DFT results

formula; space group; method; result; lab value
ScRh2Sn2; No. 59; DFT-r2SCAN; "density 8.48 g/cm³; cohesive energy 5.06 eV/atom; states at Fermi level 0.297 per eV per atom"; -
Ruddlesden-Popper SrLa2Al2O7; -; DFT-r2SCAN; "density 6.09 g/cm³; energy above competing phases 5 meV/atom; cohesive energy 6.57 eV/atom"; -
SrF; No. 123; DFT-PBE; "density 3.85 g/cm³; energy above competing phases 1052 meV/atom; cohesive energy 3.28 eV/atom; states at Fermi level 0.71 per eV per atom"; -
Sr3Co2FeO8; No. 26; r2SCAN+U; "density 5.25 g/cm³; energy above competing phases 55 meV/atom"; -
RbAuO2; No. 63; DFT-r2SCAN; "density 6.03 g/cm³; energy above competing phases -116 meV/atom; cohesive energy 3.35 eV/atom"; density 6.2 g/cm³ (KCuO2 type, X-ray diffraction)
Ca2CoNiSi6; No. 38; DFT-r2SCAN; "density 3.65 g/cm³; energy above competing phases 62 meV/atom; cohesive energy 4.59 eV/atom; states at Fermi level 0.42 per eV per atom"; -
ZrReP; No. 62; DFT-r2SCAN; "density 10.87 g/cm³; cohesive energy 6.44 eV/atom; states at Fermi level 0.43 per eV per atom"; -
MoIr3; No. 194; DFT-PBE; "density 19.07 g/cm³; energy above competing phases -176 meV/atom; cohesive energy 7.42 eV/atom; states at Fermi level 0.57 per eV per atom"; -